DFT results

Q: What does HSE06+SOC give for n-type carriers in CuScOSe (P4/nmm)?
A: The thermopower at 300 K for a doping level of 1e+18 cm⁻³ is -663 μV/K, the thermopower at 300 K for a doping level of 1e+19 cm⁻³ is -465 μV/K, the thermopower at 300 K for a doping level of 1e+20 cm⁻³ is -271 μV/K and the thermopower at 300 K for a doping level of 1e+21 cm⁻³ is -104 μV/K.

Task: estimate the HSE06+SOC result for hole-type charge carriers in vacancy-ordered double perovskite Cs$_2$PtI$_6$.
Answer: thermopower at 300 K for a doping level of 1e+18 cm⁻³ 625 μV/K, thermopower at 300 K for a doping level of 1e+19 cm⁻³ 427 μV/K, thermopower at 300 K for a doping level of 1e+20 cm⁻³ 238 μV/K and thermopower at 300 K for a doping level of 1e+21 cm⁻³ 96 μV/K